According to OFR2, NbGa3 [#139] has an electronic DOS in a window of about ±0.4 eV centered on the Fermi energy of 0.178 states/eV per atom. According to SevenNet-0 (machine-learned potential), SrPd2SiAs [I4mm] has a Hill-averaged shear modulus GH of 27.45 GPa, a Young's modulus E in the Hill approximation of 75.18 GPa, a stiffness matrix element C11 of 140.3 GPa, a stiffness matrix element C12 of 62.93 GPa, a stiffness matrix element C13 of 81.87 GPa and a stiffness matrix element C33 of 129.1 GPa. At the LDA level, MgPt [P4/mmm] (remark: doubtful) shows a ⟨vF⟩ of 10.64 10⁵ m/s. According to PET-OMat-S+D3(BJ) (machine-learned potential), HfS3 [P21/m] has a lowest optical-branch frequency at the BZ center (negative for an imaginary mode) of 66.32 cm-1. According to HSE12s, Sc2ZnIn [P4/mmm] has a cell volume per atom of 21 Å³/atom. According to r2SCAN, Ba2Ag5LaSe5S [#8] has a static relative permittivity of 14. According to PBEsol, BiInS2 [#160] has a stiffness matrix element C13 of 22.67 GPa, a stiffness matrix element C33 of 49.55 GPa, a stiffness matrix element C44 of 12.90 GPa, a νH of 0.311, a longitudinal sound velocity vl (polycrystalline) of 2.952 km/s and a transverse wave speed cT in a polycrystalline solid of 1.546 km/s. According to HSE06, CsBrCl [#12] has a largest normal-mode wavenumber at the simulation cell's Brillouin-zone center of 261.4 cm-1. According to r²SCAN+D3(BJ)-ATM, RbB2NbO6 [#148] (remark: doubtful) has an average electron effective mass of 1.04 m_0. According to PBEsol, RbBiSe2 [R-3m] has a bulk modulus B of 35 GPa. According to LDA, SrIrRhO6 [#149] (remark: doubtful) has a formation enthalpy of -1.6 eV/atom. According to PBEsol, CsMgAgO2 [#67] has a lowest optical-branch frequency at the BZ center (negative for an imaginary mode) of -28.54 cm-1, a relative permittivity εr (electronic contribution, averaged over directions) of 4.261 and a n_avg (long-wavelength limit, mean over directions) of 2.064. At the HSE06 level, Ti3Si [#139] shows an electronic DOS in a window of about ±0.2 eV centered on the Fermi energy of 0.581 states/eV per atom and a ⟨vF⟩ of 3.656 10⁵ m/s. At the HSEsol+SOC level, Hg7S6Se [#160] (at the lattice parameters of Cd7S6Se) shows a computed Eg of 0.0 eV. At the r2SCAN level, ordered Cd0.2Zn0.8Te [#156] (-1% equibiaxial strain in (0001)) shows a cell volume per atom of 29 Å³/atom. According to r2SCAN, ordered Ba0.5Sr0.5Mg2 [#216] has a cell volume per atom of 33 Å³/atom. At the TASK level, Ca3P2O8 [#12] shows a computed Eg of 7.4 eV. According to HSE06, BaAg2Ge2 [I4/mmm] has a computed Eg of 0.0 eV. At the MACE-MPA-0+D3(BJ) (machine-learned potential) level, Be2Hg4TeSe5 [#8] shows a Hill-averaged shear modulus GH of 18.14 GPa, a Young's modulus E in the Hill approximation of 49.19 GPa, a largest normal-mode wavenumber at the simulation cell's Brillouin-zone center of 490.4 cm-1, an E_mix (ref. BeHg2Te3 and BeHg2Se3, both Cmc21) of 11.58 meV per atom, a νH of 0.356 and a longitudinal sound velocity vl (polycrystalline) of 3.320 km/s. According to HSE06, ordered Hg0.2Zn0.8Te [#119] (at 6 GPa) has a computed smallest direct gap of 1.991 eV. At the HSE06 level, PdIn [P6/mmm] shows a cell volume per atom of 20 Å³/atom. At the vdW-DF-cx level, Cd2Si2PSbAs2 [#5] (remark: doubtful: it includes the strain energy of another functional's geometry) shows a formation enthalpy of 0.0 eV/atom. At the PBEsol level, Ca2AgCuAs2 [#187] shows a bulk modulus B of 65 GPa. According to MS0, Cd3As2O8 [#2] has a computed smallest direct gap of 2.292 eV.